Simulation summary

- unsupported (001) nanosheet comprising 6 cationic layers of m-HfO2 (P21/c), 2×1 cell, bare, 2 Sc on Hf sites and 1 O vacancy per 53 Å² cell, dopants in the outermost cation layer: r²SCAN+rVV10 (remark: this method missed its lab check) scandium segregation energy relative to the mid-slab position, negative values favorable -0.977 eV per Sc